Gd,Ti-codoped t-Hf0.5Zr0.5O2 (P42/nmc) with 12.5% Gd and 6.25% Ti on the cation sublattice and 3.12% of O sites vacant for charge compensation (zero external stress, random alloy modelled by one Hf13Zr13Gd4Ti2O62 SQS) was studied in r2SCAN+rVV10 (remark: the tetragonal cell is distorted, and is tetragonal only on average), where its volume per cation site equals 33.90 Å³. Within r2SCAN with spin–orbit coupling, Heusler MgNi2In (remark: not checked against measurements) is found to have a product ρλ of resistivity and mean free path (constant mean free path) of 7.65 ×10⁻¹⁶ Ω m².